Calculated properties

1. Nb1 Se1 Te5 Ti2 [Cm]: SevenNet-0 (machine-learned potential) (remark: doubtful: it includes the strain energy of another functional's geometry) ΔH_mix relative to NbTi2Te6 (C2/m) and NbTi2Se6 (C2/m) -10.49 meV/atom
2. Nb1 Se4 Te2 Ti2 [C2/m]: MS-PBEl (remark: doubtful: it includes the strain energy of another functional's geometry) ΔH_mix relative to NbTi2Te6 (C2/m) and NbTi2Se6 (C2/m) 4.024 meV/atom